DFT results

formula & space group & system & theory & average transverse strain [%] \\
\hline
Sn$_2$GeSi & No. 160 & -3% uniaxial strain along [0001] & LDA & 0.912 \\
MoHf$_2$C$_3$ & No. 186 & +1.5% uniaxial strain along [11-20] & PBEsol & -0.714 \\
Ba$_2$ZrTiO$_6$ & No. 123 & -0.5% uniaxial strain along [001] & PBEsol & 0.115 \\
Al$_2$PAs & No. 160 & +3% uniaxial strain along [0001] & PBE & -0.549 \\
AlB$_5$N$_6$ & No. 189 & +1.5% uniaxial strain along [1-100] & r²SCAN+D3(BJ) & -0.272 \\
InVO$_3$ & No. 161 & -3.6% uniaxial strain along [0001] & PBEsol & 1.024 \\
Sr2MgWO6 & I4/m & +1.6% uniaxial strain along [001] & PBEsol & -0.468 \\
InGa$_7$Se$_4$S$_4$ & No. 8 & -2% uniaxial strain along [010] & PBE+D3(BJ) & 0.410 \\
In$_3$AlO$_6$ & No. 146 & -2.4% uniaxial strain along [0001] & PBE & 0.554 \\
ZrHfO$_4$ & No. 115 & +2.4% uniaxial strain along [110] & PBE & -0.429 \\
ZrSSe & No. 156 & +1.2% uniaxial strain along [11-20] & PBE+D3(BJ) & -0.222 \\
Bi2RuFeO6 & R3 & -1.6% uniaxial strain along [0001] & PBE & 0.357 \\
lithium zinc antimonide & No. 186 & +2.4% uniaxial strain along [010] & LDA & -0.641 \\
Pb$_2$SSe & No. 166 & -0.5% uniaxial strain along [1-100] & PBE & 0.154 \\
LaCu2Sn2 & P4/nmm & +1.5% uniaxial strain along [001] & r2SCAN & -0.520 \\
HfSiC$_2$ & No. 160 & +1% uniaxial strain along [1-100] & PBE & -0.216 \\
layered perovskite Sr$_2$MoO$_4$ & - & -1.2% uniaxial strain along [110] & PBEsol & 0.413 \\
ScInN2 & P4/mmm & +0.5% uniaxial strain along [110] & r2SCAN & -0.139 \\
InGaAl2O6 & R3 & +1.6% uniaxial strain along [0001] & PBE & -0.309 \\
Zr$_2$SSe$_2$Te & No. 156 & +2% uniaxial strain along [1-100] & PBE+D3(BJ) & -0.633 \\
FePd$_2$PtNi$_4$ & No. 99 & +0.75% uniaxial strain along [001] & PBE & -0.292 \\
Pb$_2$CuWO$_6$ & No. 87 & +1% uniaxial strain along [001] & PBEsol & -0.277 \\
Sr$_2$TiNbO$_6$ & No. 123 & +1.2% uniaxial strain along [001] & PBEsol & -0.235 \\
CuGaPCl & No. 160 & +1.5% uniaxial strain along [0001] & PBE & -0.261 \\